According to r2SCAN, Er2Mn3Rh4B6 (space group R-3m) has a bulk elastic modulus of 162 GPa.
At the r2SCAN level, Fe4Pd (space group I4/mmm) shows a bulk elastic modulus of 177 GPa.
At the r2SCAN level, CaNbO2N (space group Pmc2_1) shows a bulk elastic modulus of 147 GPa.
At the r²SCAN+rVV10 level, GaSb2 (space group R-3m) shows a bulk elastic modulus of 37 GPa.